GdNa3Br6 in P2_1/c, (11-3) facet by r²SCAN+rVV10 -> surface formation energy 0.29 J m⁻²
Zn2NiTi in Fm-3m by DFT (r2SCAN) -> modulus of rigidity 48 GPa, E-modulus 129 GPa
Bi11GaF36 in C2, no spin by r²SCAN0 -> theoretical Eg 7.38 eV
SrZrO3 in Pnma, no spin by DFT (r2SCAN) -> crystallographic density Dx 5.42 g/cm^3, E_coh per atom 6.79 eV atom⁻¹ [lab value: SrZrO3 (Pnma): density 5.48 g/cm³]
Al7Fe5Y in Imm2 by r²SCAN, from the Fermi surface -> directionally averaged Drude plasma energy 3.04 eV
BeZn3Te4 in P-43m by r²SCAN+rVV10 -> mean atomic volume 26.6 A^3/atom
Rh3SbTe in Cmcm by r²SCAN+rVV10 (remark: the magnetic order is undecided) -> total magnetic moment per atom 0.06 μ_B/atom
Bi4As2Se3 in P-3m1, Cr replacing Bi by the study of a defect (r²SCAN+rVV10, against HSE06's band edges) -> ΔEf of the defect at midgap under optimal growth conditions for its formation 0.85 eV, defect formation energy at mid-gap on the lowest-energy site under the most favorable growth conditions 0.85 eV
CdCu4Si2S7 in Cc by hybrid DFT (HSE06) -> theoretical Eg 2.60 eV
ordered Hf2.5Zr0.5Os2 in P4/mmm by DFT (r2SCAN) -> ΔEf -0.60 eV atom⁻¹
Fe4CoAl2 in R-3m, (11-20) surface by RPBE -> oxygen adsorption energy calculated with the RPBE functional -0.78 eV
SnInO2 in R-3m by DFT (PBEsol) -> total magnetic moment per atom 0.00 μ_B/atom
rock-salt ScBi in Fm-3m by r²SCAN+rVV10 -> crystallographic density Dx 7.88 g/cm^3, ΔE vs. competing phases 6 meV/atom, E_coh per atom 4.24 eV atom⁻¹, D(EF) 0.16 per eV per atom
ordered Ta0.25Nb0.75C in Cmmm by DFT (r2SCAN) -> ΔEf -0.65 eV atom⁻¹
SnCa3Se4 in P4/mmm, (110) facet by r²SCAN+rVV10 -> surface formation energy 0.47 J m⁻²
zincblende aluminum phosphide in F-43m by DFT (r2SCAN) -> r2SCAN high-frequency relative permittivity 7.33 [lab value: electronic permittivity 7.5 (300 K)]